Computed values

## LaAgO$_2$ (space group R-3m)
r2SCAN results
modulus of rigidity (G): 23 GPa
elastic modulus: 64 GPa

## Zr3TiSn4O12 (space group Pm)
HSE06 results
atomic volume: 14.1 Å^3/atom

## Al$_2$BiP (space group I-42d)
AMSET without the carriers' screening of phonons (r2SCAN's bands fitted to HSE06's, with spin-orbit coupling) results
μ$_h$ (AMSET, 600 K): 59 cm2/V·s
(S²σ)_max for hole doping (AMSET, T = 600 K): 27.1 μW/(cm K²)
AMSET thermopower at 600 K for 10¹⁹ cm⁻³ hole doping: 386 uV/K
dimensionless figure of merit at 600 K, optimized over hole concentration, for an assumed phonon thermal conductivity: 0.79
μ$_h$ (AMSET, 600 K, second-best axis): 52 cm2/V·s
polar optical phonon scattering rate of holes in the pure crystal at 600 K: 37.5 per ps

## Sr$_2$Y$_2$O$_5$ (space group Pbam)
r2SCAN results
lattice thermal conductivity κ$_a$ at room temperature from r2SCAN BTE calculations: 2.08 W/m·K
b-axis κ$_l$ at room temperature obtained by solving the BTE with the r²SCAN functional: 2.93 W/m·K
c-axis κ$_{lat}$ at room temperature from first-principles Boltzmann transport (r²SCAN): 2.69 W/m·K
r2SCAN BTE mean free path Λ$_{50}$ at 50% thermal conductivity accumulation at room temperature: 11.7 nm
direction-averaged phonon thermal conductivity of the isotopically pure crystal at room temperature from the Boltzmann transport equation with r2SCAN: 2.57 W/m·K
four-phonon contribution to the total scattering rate of heat-carrying phonons at room temperature (BTE, r2SCAN): 9.8 %

## Ti3Al (space group P63/mmc)
r2SCAN results
rms Fermi velocity: 2.53 10⁵ m/s
a-axis plasma frequency: 1.64 eV
plasma frequency along the b axis: 1.64 eV
ω$_p$ (E ∥ c): 3.15 eV

## Ca$_3$SnSe$_4$ (space group R-3m), temperature: 600, bands: hse06, carriers: electrons, doping: 19
AMSET without the carriers' screening of phonons (r2SCAN's bands fitted to HSE06's, with spin-orbit coupling) results
AMSET thermopower at n = 10¹⁹ cm⁻³ and T = 600 K: -258 uV/K
maximum n-type power factor at 600 K (AMSET): 1.9 μW/(cm K²)
AMSET power factor at 600 K and optimal electron doping along the most favourable axis: 2.8 μW/(cm K²)
AMSET peak σS² along the most favourable axis divided by σS² along the least favourable axis at equal n-type doping and 600 K: 36.3
zT_max (n-type, 600 K, assumed κ$_{lat}$): 0.10

## SrYPd (space group P2$_1$/c)
r2SCAN results
mean imaginary relative permittivity ε″ due to interband transitions in the 800–2500 nm range: 32.1
⟨σ$_{abs}$⟩/V over the 700–1350 nm band for a small sphere in H₂O: 6.0 μm² per μm³
⟨σ$_{abs}$⟩/V over the 400–700 nm band for a small sphere in H₂O: 30.0 μm² per μm³

## Cr$_6$O$_{11}$ (space group P-1), (110) face
r2SCAN results
E$_{surf}$: 1.34 J m-2

## FeRh$_2$Se$_4$ (space group C2/m)
r2SCAN results
crystallographic density D$_x$: 7.18 g cm⁻³
decomposition energy ΔE$_d$ (compound minus competing phases): 41 meV atom⁻¹
cohesive energy (E$_{coh}$): 4.11 eV/atom

## Li2CdO2 (space group P-3m1), (10-13) surface
r2SCAN results
E$_{surf}$: 0.84 J m-2

## Tb2RuPt (space group P4/mmm)
r2SCAN+rVV10 results
atomic volume: 20.1 Å^3/atom

## CsCl-type YRh, (211) face
r2SCAN results
E$_{surf}$: 1.48 J m-2

## Mn$_4$O$_7$ (space group P-1)
r2SCAN, with HSE06's ε∞ results
highest phonon frequency at Γ with the non-analytical term correction: 818 1/cm
zero-frequency birefringence: 0.564

## La(CN$_2$)Cl (space group P2$_1$/m)
r2SCAN results
heat of formation: -1.47 eV/atom

## LaMgCu (space group P-62m)
r2SCAN with the coupling to phonons results
Sommerfeld coefficient γ (r2SCAN, SOC-corrected where applicable): 11.55 mJ/(mol K²)

## 2H-copper aluminum oxide
r2SCANh results
heat of formation: -2.33 eV/atom

## lanthanum zirconate pyrochlore
r2SCAN results
crystallographic density D$_x$: 6.01 g cm⁻³
decomposition energy ΔE$_d$ (compound minus competing phases): -57 meV atom⁻¹
cohesive energy (E$_{coh}$): 7.36 eV/atom
experiment: density 6 g/cm³ (pyrochlore, theoretical density from XRD lattice parameter, X-ray diffraction)

## Co2Mn3O8 (space group Pmn21), gap: HSE06, wavelength: 589, thickness: 500
r2SCAN+U with independent particles and HSE06's gap results
spread in the absorption edge across light polarizations: 0.02 eV
linear absorption coefficient at a wavelength of 589 nm: 0.00 per μm
theoretical maximum solar cell efficiency for a film 500 nm thick: 13.1 %
high-frequency dielectric constant ε$_∞$ in the independent-particle approximation: 6.35

## ordered In$_{0.75}$Ga$_{0.25}$N (space group Cm)
HSE06 results
magnetic moment: 0.00 μB per atom

## TmHg$_5$ (space group Cmmm)
r2SCAN results
atomic volume: 23.3 Å^3/atom

## alpha-gallium germanium telluride, temperature: 300
Boltzmann equation in the hybrid HSE06+D3 results
direction-averaged lattice thermal conductivity κ$_{lat}$ at room temperature from the HSE06 phonon BTE: 13.86 W/m·K
smallest eigenvalue of κ$_{lat}$ (HSE06, phonon BTE, T = 300 K): 3.42 W/m·K
max-to-min anisotropy ratio of the phonon thermal conductivity at room temperature from HSE06 BTE calculations: 5.57
HSE06-BTE average phonon linewidth normalized by frequency at room temperature: 0.52 %
coherence fraction κ$_C$/κ$_L$ at room temperature (HSE06, BTE): 0.29 %

## Mg$_2$CdZn$_2$Se$_5$ (space group Imm2)
r2SCAN results
lattice thermal conductivity κ$_a$ at room temperature from r2SCAN BTE calculations: 8.27 W/m·K
b-axis κ$_l$ at room temperature obtained by solving the BTE with the r²SCAN functional: 5.21 W/m·K
c-axis κ$_{lat}$ at room temperature from first-principles Boltzmann transport (r²SCAN): 6.97 W/m·K
r2SCAN BTE mean free path Λ$_{50}$ at 50% thermal conductivity accumulation at room temperature: 108.3 nm
direction-averaged phonon thermal conductivity of the isotopically pure crystal at room temperature from the Boltzmann transport equation with r2SCAN: 7.05 W/m·K
four-phonon contribution to the total scattering rate of heat-carrying phonons at room temperature (BTE, r2SCAN): 14.2 %

## Li$_2$B$_3$O$_4$F$_3$ (space group P2$_1$2$_1$2$_1$)
HSE06 results
computed direct band gap: 8.63 eV

## NaIrIn$_5$ (space group P4/mmm), (102) face
r2SCAN results
E$_{surf}$: 0.64 J m-2